When a Rh10GeAs4(11-20) slab (space group R-3m) is calculated with DFT (r2SCAN), the surface energy is 1.67 J/m². When the point defect Ne_i in ordered AlAs0.5P0.5 (space group P-4m2) is calculated with the study of a defect (r²SCAN, against HSE06's band edges), the defect's formation energy in mid-gap, under the growth that favours it is 1.88 eV and the interstitial's formation energy in mid-gap, from its element is 1.88 eV. When Mn31AgN32 (space group I4/mmm) is calculated with DFT (r2SCAN), the shear modulus is 121 GPa and the Young's modulus is 304 GPa. When TiSc2O5 (space group C2/m) is calculated with r²SCAN+rVV10, the volume is 12.5 Å³ per atom. We ran DFT (r2SCAN) on ScGeSe (space group P4/nmm) and found that its bulk modulus is 84 GPa. When Bi12GeO20 (space group I23) is calculated with DD-r²SCANH with spin-orbit coupling, the theoretical band gap is 3.76 eV. When it is measured, the optical gap is 3.0 eV (absorption edge, approximate). When MnGe2Se4 (space group P-1) is calculated with r²SCAN+rVV10, the shear modulus is 18 GPa and the Young's modulus is 45 GPa. We ran DFT (r2SCAN) on Ni4Fe (space group I4/m) and found that its density is 8.95 g/cm³, its energy above competing phases is 44 meV/atom, its cohesive energy is 4.72 eV/atom and its states at Fermi level is 1.01 per eV per atom. In the lab, Fe0.2Ni0.8 (alloy, fcc, Fm-3m) shows a density of 8.65 g/cm³ (298 K).